Simulation summary

We ran RPBE at r²SCAN's lattice on a complex of a substitutional N impurity at the O site and the H interstitial (N_O–H_i) in monoclinic HfO2 (charge 0, at a 3-fold site of O, C1 symmetry, local vibrational mode: the 2nd highest of 2, a bend or wag of H across its bond to N) and found that its harmonic wavenumber is 875 cm-1.
When a gain peak (mostly the rock of CH3 bonded to C; the lower in wavenumber of 2 such) in the infrared difference spectrum (after less before, reacting groups only, field normal to the surface, 20 cm-1 line width) of the step Hf(NEtMe)4 → Hf(NEtMe)3* + NEtMe* on clean Si(100)-p(2×2) with buckled dimers (lateral cell size 1.2 nm²) is calculated with r²SCAN+rVV10 (remark: the product may have lower forms), the harmonic wavenumber is 994 cm-1.
We ran r²SCAN+rVV10 on the band of the Ru-C stretch of CH bonded to two C and Ru (mixed with the skeletal bend at Ru bonded to five C and two O; skeletal bend at CH bonded to two C and Ru; one mode per cell) at the reacting site after the step O-H* + Ru(EtCp)(dmpd) → O-Ru(EtCp)* + Hdmpd (dmpd = 2,4-dimethylpentadienyl) on α-cristobalite SiO2(101) surface with 4.9 single silanol groups per nm² (lateral cell size 1.6 nm²) (remark: such values missed their lab check in r2SCAN+rVV10; the product may have lower forms; less sure, as it couples to atoms that were held) and found that its harmonic wavenumber is 378 cm-1 and its harmonic wavenumber with D in place of H is 342 cm-1.
When a complex of a substitutional C impurity at the Si site and a substitutional P impurity at the Si site (C_Si–P_Si) in beta-Si3N4 (charge +1, Cs symmetry, local vibrational mode: the highest of 5, mainly a stretch of N-C) is calculated with r2SCAN, the harmonic wavenumber is 1282 cm-1 and the harmonic wavenumber (¹³C in place of ¹²C at the defect's C) is 1262 cm-1.
When a complex of a substitutional Cl impurity at the C site and the H interstitial (Cl_C–H_i) in 4H-SiC (4H polytype, charge -1, C1 but nearly Cs symmetry, local vibrational mode: the 3rd highest of 3) is calculated with HSE06 at r²SCAN's lattice, the harmonic wavenumber is 1428 cm-1.
When a complex of a substitutional F impurity at the N site and the H interstitial (F_N–H_i) in hexagonal GaN (charge +1, C1 symmetry, local vibrational mode: the highest of 4) is calculated with RPBE at r²SCAN's lattice, the harmonic wavenumber (72-site cell, one k-point) is 1914 cm-1.
We ran r²SCAN+rVV10 on a loss peak (mostly the O-H stretch of OH bonded to two Al; the higher in wavenumber of 2 such) in the infrared difference spectrum (after less before, reacting groups only, field normal to the surface, 20 cm-1 line width) of the step O-H* + O-HfCl3* → (O)2HfCl2* + HCl (earlier: HfCl4 binds at O-H and loses Cl as HCl) on hydroxylated alpha-Al2O3 (0001) carrying 15.3 × 10¹⁴ bridging OH/cm² (lateral cell size 1.4 nm²) (remark: such values missed their lab check in r2SCAN+rVV10; the product may have lower forms) and found that its harmonic wavenumber is 3858 cm-1.
When N on O's site next to a vacancy of Ga in beta-Ga2O3 (C2/m) (charge +4, at a 4-fold site of Ga and a 4-fold site of O, C1 but nearly Cs symmetry, local vibrational mode: the 3rd highest of 3, mostly of atoms other than the defect's N) is calculated with r2SCAN (remark: its lab check passed, but had no case like this), the harmonic wavenumber is 1082 cm-1.
We ran rev-vdW-DF2 on the band of the wag of NH2 bonded to Al and Mo (mixed with the twist of NH2 bonded to Al and Mo; one mode per cell) at the reacting site after the step N-H* + MoO2Cl2 → N-MoO2Cl* + HCl on AlN(10-10) with all Al on-top sites singly occupied by NH2 and all N on-top sites by H (lateral cell size 0.9 nm²) (remark: the product may have lower forms) and found that its harmonic wavenumber is 926 cm-1.
When a substitutional C impurity at the S site (C_S) in 2H-WS2 (P6_3/mmc) (2H polytype, at the measured lattice, charge 0, C3v symmetry, local vibrational mode: the 2nd highest of 2) is calculated with PBEsol, the harmonic wavenumber is 631 cm-1.
When the band of the skeletal bend at B bonded to two F and Ru (mixed with the skeletal bend at Ru bonded to B and 9 Ru; the lower in wavenumber of 2 such; one mode per cell) at the reacting site before the step F* + BF2* → BF3 (earlier: BF3 dissociates at its bond to F) on uncovered (0001) face of ruthenium (lateral cell size 1.0 nm²) is calculated with rev-vdW-DF2 (remark: such values missed their lab check in r2SCAN+rVV10), the harmonic wavenumber is 409 cm-1.
When interstitial N (N_i) in c-BN (charge -1, D2d symmetry, local vibrational mode: the highest of 2, mainly a stretch of N-N) is calculated with RPBE at r²SCAN's lattice, the harmonic wavenumber is 1647 cm-1.